Computed values

[HSE06] GeF2 (P212121): calculated bandgap = 5.23 eV
[LDA] Al8 Ca1 Y1 (Cmmm), under uniaxial strain of +2.4% in the [010] direction, other dimensions fixed: calculated bandgap = 0.00 eV
[PBEsol] Pb4 S1 Te3 (Pm): calculated bandgap = 0.40 eV
[PBEsol] Se1 Si1 Sr3 (P3m1): calculated bandgap = 0.52 eV
[rSCAN] As1 Ba1 Y1 (I4/mmm), biaxially strained by -1% in the (110) plane: calculated bandgap = 0.00 eV
[HSE06@PBE] zinc-blende BP (F4̄3m), under uniaxial strain of -3% in the [110] direction, other dimensions fixed: calculated bandgap = 1.67 eV [measured: unstrained BP (adamantine, F-43m): band gap 2.0 eV (300 K)]
[r2SCAN] C2 Nb2 Sr1 (P2/m), biaxially strained by -2% in the (001) plane: calculated bandgap = 0.00 eV
[PBEsol] Nb1 Si4 Ti1 (F222), ε_[100] = -0.8%, uniaxial: calculated bandgap = 0.00 eV
[PBEsol] Hf3 N4 Zr1 (Pm3̄m): calculated bandgap = 0.00 eV
[PBEsol] PtNi3Si4 (Pm), -0.75% biaxial strain in the (001) plane: calculated bandgap = 0.00 eV
[RPBE] TaTiAl6 (P-6m2): calculated bandgap = 0.00 eV
[LAK] Co7 Si6 Ti4 (Im3̄m): calculated bandgap = 0.00 eV
[HSE06] Al1 In3 N6 Sc2 (Pm), ε_[100] = -1%, uniaxial: calculated bandgap = 2.86 eV
[WC] α-quartz SiO2 (P3221), +1% biaxial strain in the (0001) plane: calculated bandgap = 5.88 eV [measured: unstrained SiO2 (quartz, P3121): band gap 9.0 eV (approximate)]
[r2SCAN] Hf2 S5 Se1 Ta1 (Cm), ε_biax = +3% in the (001) plane, all other strains zero: calculated bandgap = 0.00 eV
[GW (G₀W₀@PBE)] C1 N2 Sn1 (R3̄m): calculated bandgap = 0.89 eV
[HSE06@PBE] O4 Si1 Sn1 (P2₁/c), ε_biax = +2.4% in the (001) plane, all other strains zero: calculated bandgap = 3.56 eV
[HSE06] Hf2SnGeO8 (Immm): calculated bandgap = 3.46 eV
[r2SCAN] Co2 Ni1 Si2 V1 (Pmn2₁): calculated bandgap = 0.00 eV
[GLLB-SC] C2 Si1 Ti1 (P6₃mc), under uniaxial strain of -4.5% in the [11̄00] direction, other dimensions fixed: calculated bandgap = 1.67 eV
[PBE+D3(BJ)] S3 Se1 V2 (P3m1): calculated bandgap = 0.00 eV
[HSE06] Al2 As3 Ga1 (P3m1), in the GaAl₂P₃ lattice: calculated bandgap = 1.91 eV
[PBEsol] smithsonite (ZnCO3) (R-3c), at 5 GPa: calculated bandgap = 3.68 eV
[HSE06@PBE] Al1 Ga3 In2 N6 (Cm), biaxially strained by +1.2% in the (100) plane: calculated bandgap = 1.99 eV